At the r²SCAN+rVV10 level, Nb3IBr7 (P3m1, trigonal) shows a computed electronic band gap of 0.6 eV.
At the HSE06 hybrid DFT level, BaAg2SiSeS3 (P1, triclinic) shows a computed electronic band gap of 1.8 eV.